Computed values

| crystal | system | functional | remark | result |
|---|---|---|---|---|
| reduced-density amorphous InGaZnO₄ (ρ = 5.24 g cm⁻³) | O atom (bonded to 1 In, 1 Ga and 1 Zn; 3.98 Å from the defect) at interstitial H (charge +1; as a hydroxyl; nearest metals In at 2.6 Å, In at 2.7 Å, Ga at 3.0 Å, Ga at 3.1 Å and Zn at 3.1 Å) | HSE06 on r2SCAN geometries | such values missed their lab check; a learned potential made the glass; the sign means little, as η is near 1 | ¹⁷O quadrupole coupling C_Q (eQV_zz/h) -4.79 MHz |
| amorphous SiO2 with 4.1 OH per nm² | reaction O-H* + Ru(EtCp)2 → O-Ru(EtCp)* + EtCpH (Ru(EtCp)2 = bis(ethylcyclopentadienyl)ruthenium) at a full inhibitor layer of tris(dimethylamino)(methyl)silane (bound by SiMe(NMe2)3 + H* → SiC5H15N2* + C2H7N; 1.4 per nm²), less one molecule per cell,, 1.45 nm² cell, gas at 10 Pa | transition-state theory on HSE06-D3(BJ)//r2SCAN+rVV10 | not checked against measurements; one patch of a glass that a learned potential made; the product can fall back, so it assumes a further step that takes 1 s; the slab has a lower form; with estimated vibrations | log10 of the site-normalized net reaction rate in s⁻¹ at 150 °C, with competing channels neglected -14.0; log10 of the site-normalized net reaction rate in s⁻¹ at 250 °C, with competing channels neglected -13.6; log10 of the site-normalized net reaction rate in s⁻¹ at 350 °C, with competing channels neglected -12.0 |